amorphous HfO2 with 6.7 F per nm², reaction [C2H6N]* + MoO2Cl2 → Cl* + [C2H6N]MoO2Cl at a full inhibitor layer of (dimethylamino)trimethylsilane (bound by SiMe3(NMe2) + F* → C2H6N* + SiC3H9F; 2.5 per nm²), 1.19 nm² cell, gas at 10 Pa by transition-state theory on rev-vdW-DF2//r²SCAN+rVV10 (remark: not checked against measurements; from a constrained structure, not a true saddle; one patch of a glass that a learned potential made; the slab has a lower form; with estimated vibrations) -> Arrhenius activation energy of the surface reaction starting from the adsorbed state at 400 °C 1.17 eV, log10(k/s⁻¹) from the adsorbed state at 400 °C 4.5, log kb (base 10, backward reaction, s⁻¹) at 400 °C 12.1, log10 of the reaction probability per surface collision at 400 °C -6.7
TiN(111) capped with a complete NH layer in place of the next N layer, bis(cyclopentadienyl)ruthenium adsorbed, slab cell with a surface area of 0.93 nm² by r²SCAN+rVV10 (remark: not checked against measurements) -> ΔE_ads for the molecularly adsorbed state (negative = stable) -0.65 eV